Calculated properties

* Cs2In2As2O in C2/m: the study of doping limits (r2SCAN+rVV10, against HSE06's band edges) E_F − E_V at the p-type doping limit -0.07 eV, n-type dopability limit below the conduction-band minimum (CBM) -0.51 eV